Calculated properties

Calculations on a (11-20)-oriented surface of hexagonal AlSiSr (P-6m2) (4.2 Å film) with r2SCAN+D4 yield a workfunction of 3.4 eV.
With rev-vdW-DF2, we obtain for a nanosheet of rhombohedral GeSb2Te4 (R3m) (2 layers) (remark: doubtful) a workfunction of 4.4 eV.
Calculations on the (11-20) surface of ZrNbCN (R3m) (9.6 Å film) with r2SCAN yield a workfunction of 3.1 eV.
With PBE+D3(BJ), we obtain for a nanosheet of monoclinic HfPtSe6Ta (Cm) (1 layer) a workfunction of 4.6 eV.
With r2SCAN, we obtain for the (010) surface of Mo2NiB2 (Immm) (9.0 Å film) a workfunction of 5.2 eV.
With PBE, we obtain for a (100)-oriented surface of orthorhombic N3Nb2V (Pmn21) (4.4 Å film) a workfunction of 3.9 eV.
Calculations on a (010)-oriented surface of monoclinic IrPtSi2 (P21/m) (5.4 Å film) with r2SCAN yield a workfunction of 4.9 eV.
Calculations on a (0001)-oriented surface of hexagonal Mo3NaSe3 (P63/m) (11.3 Å film) with PBE yield a workfunction of 4.5 eV.
With vdW-DF-cx, we obtain for a (11-20)-oriented surface of hexagonal Al4P2S3 (P-6m2) (15.1 Å film) a workfunction of 4.8 eV.
With r2SCAN, we obtain for a (100)-oriented surface of orthorhombic AuCuSn8 (C222) (9.7 Å film) a workfunction of 4.4 eV.
With RPBE, we obtain for a (110)-oriented surface of orthorhombic Al3TaTi2 (Pmmm) (9.2 Å film) a workfunction of 4.1 eV.
Calculations on the (010) surface of Ba3Al2Si2 (Immm) (5.1 Å film) with r2SCAN yield a workfunction of 2.2 eV.